Simulation summary

r2SCAN meta-GGA run on rhombohedral Cd2Zn5S5Se2 (R3m) finished: lattice parameter along the a axis = 3.954 angstrom, unit-cell edge length c = 68.39 angstrom